Crystal; Symmetry; Case; Functional; Remark; Result; experiment
intermetallic Ga2Ta3(100) surface; No. 127; 13.7 Å thick layer; WC; -; N(E) within ~0.2 eV of E_F 0.581 states/eV per atom; -
TaTiC2; P4/mmm; (110) surface, 11.0 Å film; DFT-PBE; -; "mean nearest-neighbor separation 2.132 Å; slab thickness between the outermost nuclei 8.889 Å; shortest interatomic contact 2.060 Å"; -
Y3ScIn2N6 (yttrium scandium indium nitride); No. 47; neutral In-site vacancy (V_In), 24-atom cell, μ_i = μ_i(pure element); DFT-r2SCAN; -; defect formation enthalpy ΔH_f 4.19 eV; -
ordered InP0.6Sb0.4(100) surface; No. 44; 8.6 Å thick layer; DFT-PBEsol; -; ionisation energy 4.95 eV; -
BiGeSbSe4; -; Mg substitutional on Sb (Mg_Sb) in a sheet, substitution level 1/4; DFT-HSE06; doubtful; total spin magnetic moment of the cell 1 Bohr magnetons; -
rock-salt TaC; Fm-3m; (110) surface, 12.6 Å film; r2SCAN+rVV10; -; theoretical bandgap energy 0.00 eV; -
Nb2WVO8 (niobium tungsten vanadium oxide); No. 35; (010) face, 10.2 Å thick layer; DFT-PBEsol; not the ground state; electron work function 4.29 eV; -
LiCdPtSn; F-43m; neutral Pt vacancy, 32-atom cell, from the pure elements; DFT-PBEsol; -; defect formation enthalpy ΔH_f 1.76 eV; -
intermetallic FeCo4(001) surface; No. 71; 18.9 Å thick layer; vdW-DF-cx; -; theoretical bandgap energy 0.00 eV; -
rock-salt FNa; -; -; DFT-r2SCAN; -; low-frequency dielectric constant 4.7; static permittivity = 5.05
ordered Sn0.4Si0.1Ge0.5; No. 160; -; PET-MAD-S 1.6 (machine-learned potential); -; "elastic stiffness c44 24.30 GPa; Poisson's ratio (Hill) 0.289; theoretical Vickers hardness (H_v, empirical model) 3.879 GPa"; -
zinc-blende MgSe(110) surface; -; 6.3 Å thick layer; PBEsol+D3; -; electron affinity 3.42 eV; -